Simulation summary

* C24H32Cl2N8O2Pt (P-1, triclinic): r2SCAN + spin-orbit coupling valence-band spin splitting 0.00 meV, spin-splitting parameter α of the valence band 0.00 eV Å, spin splitting ΔCB 0.00 meV, SOC-induced spin-splitting parameter α (conduction band) 0.00 eV Å
* Tl3Ac2BiS6 (C2/m, monoclinic): r2SCAN + spin-orbit coupling valence-band spin splitting 0.00 meV, spin-splitting parameter α of the valence band 0.00 eV Å, spin splitting ΔCB 0.00 meV, SOC-induced spin-splitting parameter α (conduction band) 0.00 eV Å
* LiAuIn2Se4 (I-42m, tetragonal): r2SCAN + spin-orbit coupling valence-band spin splitting 21 meV, spin-splitting parameter α of the valence band 0.67 eV Å, spin splitting ΔCB 9 meV, SOC-induced spin-splitting parameter α (conduction band) 0.59 eV Å
* SeO2 (P212121, orthorhombic): r2SCAN + spin-orbit coupling valence-band spin splitting 13 meV, spin splitting ΔCB 82 meV
* TlAlCr2O8 (C2/m, monoclinic): r2SCAN + spin-orbit coupling valence-band spin splitting 0.00 meV, spin-splitting parameter α of the valence band 0.00 eV Å, spin splitting ΔCB 0.00 meV, SOC-induced spin-splitting parameter α (conduction band) 0.00 eV Å
* YMoB4 (Pbam, orthorhombic): r2SCAN + spin-orbit coupling valence-band spin splitting 0.00 meV, spin-splitting parameter α of the valence band 0.00 eV Å, spin splitting ΔCB 0.00 meV, SOC-induced spin-splitting parameter α (conduction band) 0.00 eV Å
* La2Cu2O2TeS (P4mm, tetragonal): r2SCAN + spin-orbit coupling valence-band spin splitting 0.00 meV, spin-splitting parameter α of the valence band 0.06 eV Å, spin splitting ΔCB 0.00 meV
* BaNb2F12 (P1, triclinic): r2SCAN + spin-orbit coupling valence-band spin splitting 3 meV, spin splitting ΔCB 6 meV